Crystal  Symmetry  Case  Functional  Remark  Result  measured
TaYGe  P4/nmm, No. 129  (100)-oriented surface, 10.0 Å thick film  DFT (LDA)  -  WF 3.9 eV  -
MgCaP2Se6  R3, No. 146  two-dimensional structure, 3 layers thick  r2SCAN+D3(BJ)  -  cleaving energy 0.3 J/m2  -
NiGaV6  Pm-3, No. 200  -  DFT-PBEsol  -  density of states N(E) averaged over approximately EF ± 0.4 eV 1.337 states/eV per atom; spin polarization near the Fermi level 3.84 %; maximum local spin moment 0.159 μB  -
Al2Ga2S2TeSe3  P1, No. 1  -  MS1  doubtful: it includes the strain energy of another functional's geometry  energy of mixing ΔE_mix (reference states: GaAlSSe2 and GaAlSTe2, both in space group Cc) 3.549 meV atom⁻¹  -
AlZn2PdPt2Ti3  Amm2, No. 38  (010)-oriented surface, 19.3 Å thick film  HISS  -  density of states N(E) averaged over approximately EF ± 0.2 eV 0.426 states/eV per atom  -
Ni2MoTi3  P4/mmm, No. 123  neutral Ti vacancy (next to 8 Ni and 6 Ti), 24-site supercell  DFT-r2SCAN  -  density of states N(E) averaged over approximately EF ± 0.4 eV 0.911 states/eV per atom  -
Mg3MnO4  I4/mmm  (100) surface, 8.5 Å film  DFT-HSE06  not the ground state  calculated bandgap 1.9 eV  -
zinc-blende AlP  -  -  HISS  -  calculated largest eigenvalue gap in the neighborhood of the Fermi level 2.627 eV; calculated highest occupied to lowest unoccupied eigenvalue gap 2.627 eV  band gap = 2.45 eV (300 K)
Bi3Ba7O2  I4/mmm, No. 139  neutral Bi vacancy (12-fold site), relative to the pure elements, supercell of 24 atoms  DFT (LDA)  doubtful: it includes the strain energy of another functional's geometry  defect formation energy 5.2 eV  -
LaC8  P6/mmm, No. 191  (10-10)-oriented surface, 8.6 Å thick film  DFT-PBEsol  -  density of states N(E) averaged over approximately EF ± 0.2 eV 0.246 states/eV per atom  -
Zn3AgRh2  Cmmm, No. 65  neutral Ag vacancy, relative to the pure elements, supercell of 24 atoms  DFT (LDA)  doubtful: it includes the strain energy of another functional's geometry  defect formation energy 0.9 eV  -
ullmannite-type IrSbS  -  F-for-S substitution, 1 of 8 replaced  DFT (LDA)  doubtful  total magnetic moment per cell 0.003 μB; maximum local spin moment 0.001 μB  -
In2Sc3Mg  -  slab model of the (10-10) surface, ~9 Å slab cut parallel to {211} of the cubic parent structure, with Pb occupying the outermost In sites  DFT-r2SCAN  -  calculated bandgap 0.0 eV  -
NiAuSb  F-43m, No. 216  Hg-for-Au substitution, 1 of 8 replaced  rSCAN  doubtful: it includes the strain energy of another functional's geometry  energy of substitution 0.3 eV  -
CsK2Cr3Te6  C2/m  -  MACE-MPA-0 (machine-learned potential)  -  polycrystalline shear modulus in the Voigt-Reuss-Hill approximation 19.04 GPa; Hill-averaged Young's modulus 47.54 GPa; highest Γ-point phonon frequency of the simulation cell 221.3 cm^-1; energy of mixing ΔE_mix (reference states: CsCrTe2 and KCrTe2, both in space group R-3m) 8.340 meV atom⁻¹; polycrystalline Poisson's ratio ν (Hill average) 0.248; longitudinal sound velocity vl (polycrystalline) 3.380 km s⁻¹  -
TeSO4  Ima2, No. 46  -  BEEF-vdW  -  reciprocal of the direction-averaged inverse hole effective mass 3.985 m_e  -
Hf5Al11  P4mm  neutral Al vacancy (site 4 of 7), 32-atom cell  r2SCAN+D3(BJ)  -  density of states N(E) averaged over approximately EF ± 0.4 eV 0.363 states/eV per atom  -
CuNiV2  P4/mmm, No. 123  -  DFT-r2SCAN  -  a-axis length 2.504 Å; c-axis lattice parameter 7.613 Å; density 7.799 g/cm^3; mean nearest-neighbour (NN) spacing 2.504 Å; shortest nearest-neighbor distance 2.504 Å  -
BaVS3  Cmc21  (010) surface, 22.8 Å film  DFT-PBEsol  -  mean nearest-neighbour (NN) spacing 2.438 Å; film thickness measured between the outermost atomic centers 21.03 Å; shortest nearest-neighbor distance 2.184 Å  -
Ti5VGa6  Immm  -  DFT-PBEsol  -  bulk modulus B0 134 GPa  -
WZn2MgO6  R3, No. 146  neutral Zn vacancy (6-fold site), 40-site supercell  DFT-HSE06  -  calculated largest eigenvalue gap in the neighborhood of the Fermi level 3.613 eV; calculated highest occupied to lowest unoccupied eigenvalue gap 0.223 eV; total magnetic moment per cell 2 μB; maximum local spin moment 0.239 μB  -
Sb5As3Se12  Pm  -  r2SCAN+D3(BJ)  -  calculated bandgap 0.8 eV  -
Be4NaP3  C2/m, No. 12  -  DFT-PBEsol  -  a-axis length 6.261 Å; b 3.616 Å; c-axis lattice parameter 10.22 Å; density 2.229 g/cm^3; mean nearest-neighbour (NN) spacing 2.223 Å; average distance from Be to its 3 nearest neighbors 2.180 Å  -
Al3CuNb2  P63/mmc, No. 194  (10-10)-oriented surface, 13.3 Å thick film  HISS  -  calculated bandgap 0.0 eV  -
Cu2Mg2Ba3Sb4  P-3m1, No. 164  Sn-for-Sb substitution (4-fold site), 1 of 16 replaced  DFT-r2SCAN  -  energy of substitution 1.6 eV  -
In2ZnSe4  -  Ga-for-Zn substitution in a sheet, 1 of 4 replaced  MS-PBEl  doubtful  WF 5.2 eV  -
CdAg2P2S6  -  neutral P on the S site in a sheet, 33-site supercell  DFT-HSE06  -  calculated largest eigenvalue gap in the neighborhood of the Fermi level 1.517 eV; calculated highest occupied to lowest unoccupied eigenvalue gap 1.111 eV; total magnetic moment per cell 1 μB; maximum local spin moment 0.365 μB  -
Fe3CoPtNi  P4mm  -  PET-OMat-S (machine-learned potential)  without LO-TO splitting  maximum zone-center phonon frequency (no LO-TO splitting) 257 cm^-1  -
Rh3MnTi4  P4/mmm, No. 123  -  PET-OMat-S (machine-learned potential)  -  lowest optical phonon frequency at Γ (imaginary shown as negative) 60.73 cm^-1  -
AlHf4C2Se  P-6m2, No. 187  (11-20)-oriented surface, 5.0 Å thick film  HISS  doubtful: it includes the strain energy of another functional's geometry  surface formation energy 2.4 J/m2  -
LaGe2NbO8  I-4, No. 82  neutral Ge vacancy (site 2 of 2), 60-site supercell  DFT-PBEsol  -  total magnetic moment per cell 4 μB; maximum local spin moment 0.461 μB  -
Fe4MnV5  P4/mmm, No. 123  (101)-oriented surface, 11.1 Å thick film  DFT-r2SCAN  doubtful: this method may have relaxed the cell to another structure than the given one  WF 4.0 eV  -